a mean-field microkinetic model on optB88-vdW//rev-vdW-DF2 (worse than guessing on published processes) predicts that thermal ALD of Mo5Si3 on Si-terminated Mo5Si3(110) from MoI4, then SiH2Cl2 (doses: 10 Pa for 2 s then 100 Pa for 10 s, with 5 s purges) (remark: this model missed its lab check; growth from the precursor alone may be false; some by-products' volatility is assumed; no growth of Mo5Si3; that may be false, as this functional puts deposition too far uphill) has a net areal density of Mo atoms added per cycle at 100 °C of 0.00 atoms/nm², a net areal density of Si atoms added per cycle at 100 °C of 0.00 atoms/nm², a net areal density of Mo atoms added per cycle at 200 °C of 0.00 atoms/nm², a net areal density of Si atoms added per cycle at 200 °C of 0.00 atoms/nm², a net areal density of Mo atoms added per cycle at 300 °C of 0.066 atoms/nm² and a net areal density of Si atoms added per cycle at 300 °C of 0.13 atoms/nm².
HSE06 on r2SCAN geometries predicts that an O atom (bonded to 5 Zn; to 4 Zn without the defect; 3.86 Å from the defect) at an O vacancy (charge +2; the missing O was bonded to 1 In and 3 Zn; nearest metals Zn at 2.1 Å, Zn at 2.1 Å, In at 2.5 Å, Zn at 2.8 Å and In at 3.3 Å) in In-Zn-O in the amorphous phase (In:Zn at. ratio 1:3) (remark: such values missed their lab check; a learned potential made the glass) has a ¹⁷O quadrupolar coupling constant C_Q of 2.60 MHz.
RPBE on r2SCAN geometries gives tin interstitial in amorphous Ta<sub>2</sub>N (starting positions at the largest voids, after relaxation, mean over sites) (remark: the same calculation in r2SCAN missed its lab check; a learned potential made the glass; an estimate, as the glass settled further at some sites; single hops understate the barrier to diffusion) a solution energy at the saddle point of the lowest-barrier hop, relative to bulk Sn of 3.23 eV.
ωB97M-V//ωB97X-D3(BJ) predicts that gaseous ScCl3(py) (name: trichloro(pyridine)scandium) has a C 2p component of the MO hosting the attached electron after geometry relaxation of the anion of 70 %, a N 2p component of the MO hosting the attached electron after geometry relaxation of the anion of 20 %, a Sc 3d component of the MO hosting the attached electron after geometry relaxation of the anion of 5 %, an excess-electron orbital weight outside the occupied free-atom shells (relaxed anion) of 4 % and a r<sub>rms</sub> of the extra electron's orbital in the relaxed anion of 2.1 Å.
r2SCAN on HSE06 geometries predicts that Sr on Hf's site next to a vacancy of O in HfZrO4 (Pc) (polar orthorhombic phase, Hf and Zr in alternate (001) planes, charge +1, spin 1/2, on the O site with 2 Hf and 1 Zr at a mean 2.11 Å, about C1 symmetry, nucleus: O with 2 Hf at 2.11 to 2.18 Å, 1 O at 2.20 Å and 1 Zr at 2.21 Å, 2.2 Å from the atom with the most spin) (remark: this charge is never the stable one) has an electric quadrupole interaction constant eQV_zz/h of O-17 of -6.97 MHz and a site spin magnetisation (Voronoi-cell integration) of 0.466 electrons.
DFT (PBEsol) predicts that Ge diffusion along the coincident-site Ir(111)/SiO<sub>2</sub>(0001) heterointerface (O-terminated α-quartz SiO<sub>2</sub>) (lattices matched 13:4 by surface cells, in-plane rotation 13.9°, SiO<sub>2</sub> lattice strained to fit by -0.4% and -0.4%) (remark: the same calculation in r2SCAN missed its lab check; an idealized interface; metastable, as the host can rebuild around the defect) has an energy of interstitial or interstitialcy Ge above the most favourable Ge configuration there of 0.00 eV.
PBEsol ΔSCF on r2SCAN+rVV10 geometries gives a C atom (in C8H25HfN4; bonded to 3 H and N; one of 8 alike) of reacted Hf(NMe2)4 (turned into C8H25HfN4 (with H from the slab, on F)) on GaN(10-10), with one F on each top Ga and one H on each top N (adsorbate coverage of 1.01 per nm²) (remark: not checked against measurements; other products may be lower) a carbon 1s core-electron binding-energy shift relative to C bonded to 3 H and N in gaseous Hf(NMe2)4, averaged over 8 such atoms of 0.38 eV.
r2SCAN on HSE06 geometries gives C on O's site next to Cl on O's site in monoclinic ZrO2 (P21/c) (charge 0, spin 1/2, on the O site with 4 Zr at a mean 2.21 Å and the O site with 3 Zr at a mean 2.09 Å, about C1 symmetry, nucleus: Zr with 6 O at 2.07 to 2.36 Å and 1 C at 2.21 Å, 2.21 Å from the atom with the most spin) (remark: this charge is never the stable one; the isotropic part lacks core polarization; in a test radical the isotropic part was over 25% off the all-electron value) an axial hyperfine parameter b of ⁹¹Zr (defined by A∥ = a + 2b) of -18.1 MHz.